Formula & System & Functional & Remark & Initial-state chemical shift of the Zn 1s binding energy from its mean in the defect-free film [eV] & Defect-induced initial-state shift in the Zn 1s binding energy of the same atom [eV] \\
\hline
amorphous In-Zn oxide (In:Zn = 1:5) & Zn atom (bonded to 4 O; 3.23 Å from the defect) at an O vacancy holding one H (charge +1; as H on metal; the missing O was bonded to 4 Zn; nearest metals Zn at 1.9 Å, Zn at 1.9 Å, Zn at 2.1 Å, Zn at 2.6 Å and Zn at 3.2 Å) & r2SCAN & not checked against measurements; a learned potential made the glass; without the cell's charged background, about 0.2 eV higher per unit of positive charge; with the core hole its sign may differ & 0.15 & 0.11 \\
amorphous In-Zn oxide (In:Zn = 1:3) & Zn atom (bonded to 3 O; to 4 O without the defect; 1.78 Å from the defect) at an O vacancy (charge 0; the missing O was bonded to 1 In and 3 Zn; nearest metals Zn at 1.6 Å, Zn at 1.8 Å, Zn at 1.8 Å, In at 2.6 Å and Zn at 3.1 Å) & r2SCAN & not checked against measurements; a learned potential made the glass; with the core hole its sign may differ & 0.85 & 0.62 \\